Within LDA, a (0001)-oriented Ru3Ir surface in No. 194 (8.6 Å thick) (remark: doubtful: it includes the strain energy of another functional's geometry) is found to have a surface energy per unit area of 3.16 J/m^2.